DFT results

Crystal & Case & Method & Remark & ΔE per unit area [meV Å⁻²] \\
\hline
2D heterojunction of monolayer WSe2 and polar α-In2Se3-structured monolayer Ga2Se3 & (toward WSe2) minus (away from WSe2) polarization, 2×2 on √3×√3 rotated by 30°, polar layer strained to fit & rev-vdW-DF2 & not checked against measurements; sensitive to the choice of valence shells & 1.20 \\
2D heterojunction of monolayer ZrSe2 and polar α-In2Se3-structured monolayer Al2Se3 & commensurate 1×1 on 1×1 cell with the polar layer strained, on reversal of that layer's dipole to point toward ZrSe2 instead of away & optB86b-vdW & not checked against measurements; rough, as the gap is nearly or fully closed; sensitive to the choice of valence shells & 0.17 \\
monolayer WS2 on a polar monolayer of α-In2Se3 & √7×√7 on 2×2 cells, rotated by 19°, the polar layer strained to fit, as the polar layer's dipole switches from away from WS2 to toward it & rev-vdW-DF2 & not checked against measurements; sensitive to the choice of valence shells & 1.29 \\